First-principles data

An H that isn't a hydroxyl's at interstitial H (charge 0; with a neutral H atom or a hole on O) in a-InGaZnO$_{4}$ (cooling rate 3 K/ps) was studied in r2SCAN (remark: a learned potential made the glass; such forms are almost never the stable ones; most sites ionize in HSE06), where its A$_{iso}$(¹H) (avg. of 13 sites) equals 899 MHz, its minimum isotropic ¹H hyperfine coupling constant over 13 sites equals 674 MHz, its maximum isotropic ¹H hyperfine coupling constant over 13 sites equals 1157 MHz, its 1σ scatter of the ¹H Fermi contact coupling over 13 sites equals 153 MHz, its isotropic ¹H hyperfine coupling (mean over the 3 sites where it's bonded to 1 Ga and 1 Zn) equals 887 MHz and its isotropic ¹H hyperfine coupling (mean over the 3 sites where it's bonded to 1 Zn) equals 984 MHz.